Task: estimate the optB88-vdW//rev-vdW-DF2 result for chain-C6 adsorbed on Si-terminated IrSi(011) (axes b < a < c) (chain-C6: a chain of bare carbon atoms) (remark: the same calculation in rev-vdW-DF2 missed its lab check).
Answer: formation energy with CH₄(g) and H₂(g) as reference states 11.78 eV